Computed values

| Formula | Space group | Case | Theory | Remark | Valence-band discontinuity ΔEv seen by holes from cubic SiC (HSE06 hybrid functional) [eV] |
|---|---|---|---|---|---|
| Ca2V2O7 | P-1 | (001) surface | band alignment (HSE06, as a correction to r2SCAN) | about 0.3 eV more on a face of like energy | 1.32 |
| (100) TbSeO3F surface | P21/m | - | band alignment (HSE06, as a correction to r2SCAN) | about 0.5 eV more on a face of like energy; 4f levels left out | 1.54 |